DFT results

## SbAsClF7 [No. 2]
r²SCAN, on the structure from r²SCAN+D4 results
high-frequency dielectric constant calculated with r2SCAN: 2.28

## Ca2PdN2 [Cmc21]
r²SCAN, on the structure from HSEsol results
high-frequency dielectric constant calculated with r2SCAN: 8.51

## Ba2Cu4Zr3S10 [No. 12]
r²SCAN, on the structure from r²SCAN+rVV10 results
high-frequency dielectric constant calculated with r2SCAN: 7.76

## CuB9N9I [No. 174]
r²SCAN, on the structure from r²SCAN+rVV10 results
high-frequency dielectric constant calculated with r2SCAN: 4.16

## cubic BP
r²SCAN, on the structure from r²SCAN results
high-frequency dielectric constant calculated with r2SCAN: 8.74
experiment: electronic permittivity 8.6 (zincblende)

## CsAg2PS4 [No. 5]
r²SCAN, on the structure from r²SCAN+rVV10 results
high-frequency dielectric constant calculated with r2SCAN: 5.01

## Li2BeP4O12 [No. 114]
r²SCAN, on the structure from HSE06 results
high-frequency dielectric constant calculated with r2SCAN: 2.38

## Sr3Al2P4 [No. 15]
r²SCAN, on the structure from HSE06 results
high-frequency dielectric constant calculated with r2SCAN: 7.29

## Mg2TaN3 [No. 12]
r²SCAN, on the structure from r²SCAN results
high-frequency dielectric constant calculated with r2SCAN: 7.31

## MgCN2 [No. 166]
r²SCAN, on the structure from r²SCAN+rVV10 results
high-frequency dielectric constant calculated with r2SCAN: 3.22

## Rb2K2PdH4 [No. 139]
r²SCAN, on the structure from r²SCAN+rVV10 results
high-frequency dielectric constant calculated with r2SCAN: 3.85

## Cu4NbS4Cl [No. 5]
r²SCAN, on the structure from r²SCAN+rVV10 results
high-frequency dielectric constant calculated with r2SCAN: 6.35

## RbTlPbO2 [No. 14]
r²SCAN, on the structure from r²SCAN+rVV10 results
high-frequency dielectric constant calculated with r2SCAN: 5.54

## LiAl(CO3)2 [No. 148]
r²SCAN, on the structure from HSE06 results
high-frequency dielectric constant calculated with r2SCAN: 2.70

## Sr2BC2N2(CN) [Cm]
r²SCAN, on the structure from r²SCAN results
high-frequency dielectric constant calculated with r2SCAN: 4.90

## Si2IBr4 [No. 2]
r²SCAN, on the structure from r²SCAN+D4 results
high-frequency dielectric constant calculated with r2SCAN: 3.45